NiTa2O6 in P321 by r2SCAN+U, with HSE06's ε∞ => highest vibration at Γ, with the longitudinal shift 872 cm⁻¹, largest principal refractive index 2.22
NpWO6 in I4/m by r2SCAN+U, with HSE06's ε∞ => highest vibration at Γ, with the longitudinal shift 957 cm⁻¹, largest principal refractive index 2.47
trigonal Ir2Ni3O18Pt3Rh4 in P3, No. 143 by r2SCAN+U, with HSE06's ε∞ => highest vibration at Γ, with the longitudinal shift 639 cm⁻¹
monoclinic BeCuF4 in P2_1/c, No. 14 by r2SCAN+U+rVV10, with HSE06's ε∞ => highest vibration at Γ, with the longitudinal shift 925 cm⁻¹, total width of the hyperbolic ranges 272 cm⁻¹